First-principles data

- Mn2ZnN (Cmcm): DFT (r2SCAN) V/N 11.8 Å3/atom